According to DFT (PBEsol), As₂Ca₂Ra in #164 has a ΔHf of -1.12 eV per atom.
At the OFR2 level, an Al_In center (10-fold site) in Ba₄In₆Sr in #187 (1/18 substitution) (remark: doubtful: it includes the strain energy of another functional's geometry) shows a substitution energy of 0.47 eV.
According to r2SCAN+D3(BJ), In3TiGa5Sb9 in P1 (close pair) has a total magnetic moment per cell of 2 μ_B and a max. atomic spin moment ms of 0.984 μ_B.
At the DFT (PBEsol) level, Al2Se2Te in I41md (remark: doubtful) shows an electron effective mass of 0.38 mₑ.